First-principles data

Compound & Space group & Case & Theory & Remark & Result \\
\hline
rhombohedral lithium niobate & R3c, no. 161 & Nb-site Ca (Ca_Nb) & r²SCAN & - & Bader charge of the Ca atom in charge state +1 1.60 e; Bader charge of the Ca atom in charge state -3 1.57 e \\
hexagonal gallium nitride & - & Sc-F pair (Sc_Ga–F_N), charge-state-specific ground-state geometry & r²SCAN & not checked against measurements & relaxation volume in charge state +2 with the Fermi level at the valence band maximum 11.3 Å^3; defect relaxation volume in charge state +2 at EF = E_CBM 22.7 Å^3; sensitivity of the defect formation energy to biaxial tensile strain in the (001) plane, charge state +2, electron chemical potential at the VBM -307 meV/%; minimum ∂E_form/∂ε over orientations, uniaxial tension along [100] with lateral relaxation, charge state +2, Fermi level at Ev -106 meV/%; upper limit over orientations of the formation energy vs. tensile strain slope, uniaxial stress along [100], charge +2, Fermi energy at the valence band edge -99 meV/% \\